When GeSnSiC₃ (P1) is calculated with r2SCAN+rVV10 (remark: doubtful: it includes the strain energy of another functional's geometry), the mixing energy relative to GeSi₂C₃ and GeSn₂C₃ in the Cm structure is 67.36 meV atom⁻¹. We ran DFT (r2SCAN) on Ge₂SnSi₃C₆ (P1) (remark: doubtful: the cell and its end members may not have kept one structure) and found that its mixing energy relative to GeSi₂C₃ and GeSn₂C₃ in the Cm structure is 72.47 meV atom⁻¹.